First-principles data

[PBEsol] WRu3CoSi5 [P4mm]: lowest optical phonon at the zone centre (negative if imaginary) = 66.12 cm⁻¹
[MS-PBEl] (100)-oriented intermetallic NbAu surface [Cmme], 5.4 Å thick: density of states within about 0.2 eV of the Fermi level = 0.739 states/eV per atom
[DD-r2SCANH] VH4O2ICl [Cm] (remark: not the ground state): net magnetic moment = 0.33 μB per atom
[PBEsol] vanadium germanide V7Ge [I4/mmm], (100)-oriented surface, 10.5 Å thick: density of states within about 0.2 eV of the Fermi level = 1.350 states/eV per atom
[HISS] LaCu2F6 [C2/m], (010) surface, 4.1 Å film (remark: doubtful: the cells may be in different spin or electronic states, so their differences needn't come from the stated change): calculated band gap = 0.72 eV
[PBEsol] barium iridium oxide BaIr2O6 [P-31m], neutral V_Ir, vs. pure elements, 27 atoms/cell: formation energy = 3.69 eV
[r2SCAN] (11-20)-oriented Ti4C3O surface [R-3m], 4.6 Å thick: density of states within about 0.2 eV of the Fermi level = 0.319 states/eV per atom
[r2SCAN] Heusler LiNi2Ge [Fm-3m], Cu_Ni, substitution level 1/16: lattice constant a = 5.629 Å, mean distance from the doped site to its 8 nearest neighbours = 2.455 Å, change in volume per atom = 0.664 %
[r2SCAN] ordered Mg0.4Cd0.6S0.2Se0.8 [Imm2], neutral V_Cd (next to 1 S and 3 Se), cell size N_atoms = 30: mean outward shift of the defect site's first shell of neighbours = -0.069 Å, largest shift of a host atom = 0.126 Å
[PET-MAD-S 1.6 (machine-learned potential)] lead cadmium sulfide Pb4CdS5 [Immm], (100)-oriented surface, 8.2 Å thick (remark: doubtful: the cells may differ in a second way, such as a distortion that only some of them made, so their differences needn't come from the stated change): surface energy = 0.34 J/m²
[HSE06] iron cobalt germanide FeCo4Ge, (100) surface slab, ≈15-Å-thick layer, indices in the ordered crystal's lattice basis (remark: doubtful): work function = 3.97 eV
[r2SCAN] titanium tantalum aluminum carbide Ti3TaAl2C2 [P3m1], Ag_Ti (site 2 of 3), substitution level 1/12: density of states within about 0.4 eV of the Fermi level = 0.478 states/eV per atom
[GAM] Mg2SeTe [Cm], In substituting for Mg (site 4 of 4), 1 in 16 (remark: doubtful: the moment doesn't fit the electron count, so bands are partly filled on this k-mesh): net spin moment of the cell = 0.888 μB, largest spin moment on one atom = 0.244 μB
[HSE06] Pd3S [Cmcm], (100) surface, 7.3 Å film: calculated band gap = 0.00 eV
[EAM (force field)] intermetallic Ta3Mo2Fe [P4/mmm]: volume = 15.9 Å³ per atom
[HSE06] (100)-oriented intermetallic ZrTiAg surface [P4/nmm], 10.4 Å thick (remark: doubtful: it includes the strain energy of another functional's geometry): surface energy = 1.85 J/m²
[r2SCAN+SOC] Au2ZnGa2 [P63/mmc]: density of states within about 0.4 eV of the Fermi level = 0.339 states/eV per atom
[r2SCAN] Sc4AsS2 [P21/m], Si substituting for As, 1 in 4: lattice constant a = 3.701 Å, lattice constant b = 12.19 Å, lattice constant c = 6.254 Å, mean distance from the doped site to its 6 nearest neighbours = 2.774 Å, change in volume per atom = 0.370 %
[HSE06] YScAgCu [F-43m], (110) surface, 7.2 Å film: work function = 3.29 eV
[r2SCAN] Zr2V2MoIr [Cmcm]: density = 9.379 g/cm³, mean distance to the nearest neighbour = 2.701 Å, lattice constant a = 5.148 Å, lattice constant b = 8.937 Å, lattice constant c = 8.812 Å, mean distance from V to its 6 nearest neighbours = 2.606 Å
[r2SCAN] nickel hafnium silicide Ni2HfSi [Pmma], (001)-oriented surface, 6.0 Å thick: work function = 4.21 eV
[r2SCAN] Sr3Cu2Fe2As4 [P-3m1], neutral Cu vacancy, 33-atom cell, from the pure elements: formation energy = 0.44 eV
[HSE06] (100)-oriented Na2AgPO4 surface [I-42m], 4.8 Å thick: calculated smallest direct gap = 4.432 eV
[PET-OMat-S (machine-learned potential)] ordered ZrIn0.5Al0.5 [I4/mmm]: volume = 20.8 Å³ per atom
[BEEF-vdW] calcium tantalum oxide Ca6TaO8 [Fm-3m], Sb_Ca, doped with 8.33% antimony: density of states within about 0.4 eV of the Fermi level = 0.076 states/eV per atom
[AM05] silver zinc gallium telluride AgZnGaTe3 [Cm], (010)-oriented surface, 4.3 Å thick: ionization potential = 5.01 eV
[PET-OMat-S (machine-learned potential)] LaNiCuSi2 [P4/nmm] (remark: without LO-TO splitting): highest zone-center phonon frequency = 315 cm⁻¹
[PBEsol] ordered LiMg0.5Zn0.5N [R3m], neutral V_Li (site 1 of 2), cell size N_atoms = 24: calculated widest gap near the Fermi level = 1.442 eV, calculated gap between filled and empty levels = 0.000 eV
[AM05] titanium nitride Ti4N [Cmmm], neutral V_Ti (15-fold site), 30-atom supercell, Ti-rich conditions (remark: doubtful: it includes the strain energy of another functional's geometry): formation energy = 4.14 eV
[HSE12s] NiPS [P2_1/c]: density of states within about 0.4 eV of the Fermi level = 0.444 states/eV per atom
[r2SCAN+D3(BJ)-ATM] Hf3Sn2S2Se8 [P-3m1], neutral V_Se (site 4 of 4), cell size N_atoms = 45 (remark: doubtful: the moment doesn't fit the electron count, so bands are partly filled on this k-mesh): net spin moment of the cell = 1.556 μB, largest spin moment on one atom = 0.238 μB
[r2SCAN] scandium hafnium nitride ScHfN2 [R-3m]: calculated band gap = 0.00 eV